First-principles data

crystal  symmetry  functional  remark  formation energy from the elements [eV/atom]
InMnO3  #62  DFT (PBE)  doubtful: it includes the strain energy of another functional's geometry  -1.56
In2Ga4AlP7  Imm2  PET-OMat-S+D3(BJ) (machine-learned potential)  -  -0.35
AgInSn2  P-6m2  SCAN  -  0.07
AgCu2Sn  P-6m2  PET-OMat-S (machine-learned potential)  -  0.22
ordered Hf0.5Zr0.5SiO4  #82  MACE-MPA-0 (machine-learned potential)  -  -3.24
TaNi3Cu3Ga  #47  optB88-vdW  -  -0.03
CaPbNb2O6  P4mm  DFT-LDA  doubtful: it includes the strain energy of another functional's geometry  -2.68
SnMgO2  #99  SevenNet-l3i5 (machine-learned potential)  doubtful: it includes the strain energy of another functional's geometry  -1.75